CdTe in F-43m, P on Te's site at the coherent twin boundary on (111), a rotation twin, charge -1
functional: DFT (r2SCAN)
Bader charge of P (on the site nearest the fault plane): -0.83 e
distance from P to its nearest atom (on the site nearest the fault plane): 2.508 Å
Bader charge of P (far from the fault): -0.83 e
distance from P to its nearest atom (far from the fault): 2.506 Å

α-quartz SiO₂, P–S complex (P_Si–S_O), charge -1, atom: P with 3 O at 1.65 to 1.68 Å, part of the defect
functional: DFT (r2SCAN)
Bader charge of P (ground state): 2.21 e

β-Si₃N₄, Mg–P complex (Mg_Si–P_Si), charge -1, atom: P with 4 N at 1.57 to 1.68 Å, part of the defect
functional: DFT (r2SCAN)
Bader charge of P (ground state): 3.47 e

InP, Sn replacing In (Sn_In), net charge +1 e
functional: DFT (r2SCAN)
Bader charge of P (mean over 4 atoms 2.5 Å from the defect's centre): -0.82 e
Bader charge of In (mean over 11 atoms 4.2 Å from the defect's centre): 0.82 e

GaP, P self-interstitial (Pᵢ), net charge -1 e
functional: DFT (r2SCAN)
Bader charge of P (mean over 2 atoms 1.1 Å from the defect's centre): -0.59 e
Bader charge of Ga (mean over 2 atoms 2.5 Å from the defect's centre): 0.82 e
Bader charge of Ga (mean over 2 atoms 2.8 Å from the defect's centre): 0.76 e
Bader charge of P (mean over 2 atoms 3.6 Å from the defect's centre): -0.75 e
Bader charge of P (mean over 2 atoms 3.9 Å from the defect's centre): -0.78 e
Bader charge of P (mean over 2 atoms 4.0 Å from the defect's centre): -0.78 e

GaN, As–P complex (As_N–P_N), charge +2, atom: P with 4 Ga at 2.26 to 2.48 Å and 1 As at 2.46 Å, part of the defect
functional: DFT (r2SCAN)
Bader charge of P (ground state): -0.83 e

bare NiSi (010) substrate (Pnma axes, b < a, c), P atom (bonded to 3 H, and to Ni of the surface) of intact adsorbed PH3, surface coverage 0.89 nm⁻²
functional: r²SCAN on r²SCAN+rVV10 geometries
remark: the thin slab distorts; the surface is metastable, as it has a lower form; at best metastable, as a reacted form is lower
Bader charge of P (ground state): 1.53 e
Bader charge of P (with the core hole, counting its charge): 0.27 e
adsorbate's gain of Bader electrons with the core hole (which overstates the charge transfer): 0.67

Ge, P–P complex (P_Ge–P_Ge), at the measured lattice, charge 0, atom: P with 3 Ge at 2.33 to 2.35 Å and 1 P at 2.91 Å, part of the defect
functional: DFT (r2SCAN)
Bader charge of P (ground state): -0.55 e

Ru(0001) with 1 ML of H in fcc sites, P atom (bonded to 3 H, and to Ru of the surface) of intact adsorbed PH3, surface coverage 0.99 nm⁻²
functional: r²SCAN on r²SCAN+rVV10 geometries
Bader charge of P (ground state): 1.68 e
Bader charge of P (with the core hole, counting its charge): 0.36 e
adsorbate's gain of Bader electrons with the core hole (which overstates the charge transfer): 0.75

clean Ir(111), P atom (in ClP; bonded to Cl, and to 3 Ir of the surface) of reacted PCl3 (split into ClP (on Ir) and 2 × Cl (on Ir)), surface coverage 0.98 nm⁻²
functional: r²SCAN on r²SCAN+rVV10 geometries
remark: other products may be lower
Bader charge of P (ground state): 0.76 e
Bader charge of P (with the core hole, counting its charge): 0.07 e
adsorbate's gain of Bader electrons with the core hole (which overstates the charge transfer): 1.41

clean Mo(110), P atom (bonded to 3 H, and to Mo of the surface) of intact adsorbed PH3, surface coverage 0.89 nm⁻²
functional: r²SCAN on r²SCAN+rVV10 geometries
remark: at best metastable, as a reacted form is lower
Bader charge of P (ground state): 1.06 e
Bader charge of P (with the core hole, counting its charge): 0.02 e
adsorbate's gain of Bader electrons with the core hole (which overstates the charge transfer): 0.78

cubic Cu in Fm-3m, #225, Pᵢ migration, P adjacent to 6 Cu at the highest saddle of the three-dimensional diffusion path, with host Cu shifted out of lattice positions
functional: DFT (r2SCAN)
Bader charge of P: -0.31 e
Bader volume of P: 12.9 Å³

P_Ta in a-Ta₃₆Si₁₄N₅₀, mean across local environments, one per site
functional: DFT (r2SCAN)
remark: a learned potential made the glass
Bader charge of P: 1.61 e
Bader volume of P: 9.9 Å³
magnetic moment of P: 0.0 μB
distance from P to its nearest atom: 1.67 Å

P_i in amorphous Ta₂N, relaxed from the largest voids, site-averaged
functional: DFT (r2SCAN)
remark: a learned potential made the glass
Bader charge of P (at rest): -1.49 e
Bader volume of P (at rest): 18.3 Å³
magnetic moment of P (at rest): 0.0 μB
distance from P to its nearest atom (at rest): 2.47 Å

alpha-Al₂O₃ in R-3c, #167, P replacing O (P_O), charge +1, atom: P with 1 O at 1.84 Å and 4 Al at 2.13 to 2.34 Å, part of the defect
functional: DFT (r2SCAN)
Bader charge of P (ground state): -0.86 e

cubic InAs in F-43m, #216, P solute atom at an As lattice site, coherent TB on (111),, rotational twin, charge state 0
functional: DFT (r2SCAN)
Bader charge of P (on the site nearest the fault plane): -0.96 e
distance from P to its nearest atom (on the site nearest the fault plane): 2.581 Å
Bader charge of P (far from the fault): -0.96 e
distance from P to its nearest atom (far from the fault): 2.581 Å
relaxation volume (far from the fault): -5.9 Å³

cubic AlAs in F-43m, #216, P substituting for As at an intrinsic stacking fault (ISF) on (111), net charge 0 e
functional: DFT (r2SCAN)
Bader charge of P (on the site nearest the fault plane): -2.21 e
distance from P to its nearest atom (on the site nearest the fault plane): 2.398 Å
Bader charge of P (far from the fault): -2.20 e
distance from P to its nearest atom (far from the fault): 2.397 Å
relaxation volume (far from the fault): -5.0 Å³

tetragonal TiAl in P4/mmm, #123, phosphorus trapped by the aluminum vacancy, P coordination: 8 Ti + 4 Al
functional: DFT (r2SCAN)
remark: run without spin, though r2SCAN would give the crystal moments
Bader charge of P: -1.84 e
Bader volume of P: 22.9 Å³

gaseous triethoxyphosphine (P(OEt)3), P atom (bonded to 3 O), isolated molecule
functional: r²SCAN on r²SCAN+rVV10 geometries
Bader charge of P (ground state): 2.26 e
Bader charge of P (with the core hole, counting its charge): 2.24 e

P_i in amorphous W₂N, relaxed from the largest voids, site-averaged
functional: DFT (r2SCAN)
remark: a learned potential made the glass
Bader charge of P (at the easiest hop's saddle): -0.60 e
Bader volume of P (at the easiest hop's saddle): 15.6 Å³
magnetic moment of P (at the easiest hop's saddle): 0.0 μB
distance from P to its nearest atom (at the easiest hop's saddle): 2.24 Å

cubic Pt in Fm-3m, #225, P substituting for Pt at an intrinsic stacking fault (ISF) on (111)
functional: DFT (r2SCAN)
Bader charge of P (on the site nearest the fault plane): 0.50 e
distance from P to its nearest atom (on the site nearest the fault plane): 2.288 Å
Bader charge of P (far from the fault): 0.44 e
distance from P to its nearest atom (far from the fault): 2.281 Å
relaxation volume (far from the fault): 1.6 Å³

ZnTe in F-43m, P on Te's site at the intrinsic stacking fault on (111), charge -1
functional: DFT (r2SCAN)
Bader charge of P (on the site nearest the fault plane): -0.88 e
distance from P to its nearest atom (on the site nearest the fault plane): 2.325 Å
Bader charge of P (far from the fault): -0.88 e
distance from P to its nearest atom (far from the fault): 2.321 Å

4H-SiC in P63mc, P on C's site next to interstitial H, 4H polytype, charge 0, on the C site with 4 Si at 1.89 Å, atom: P with 4 Si at 2.14 to 2.23 Å, part of the defect
functional: DFT (r2SCAN)
Bader charge of P (ground state): -2.01 e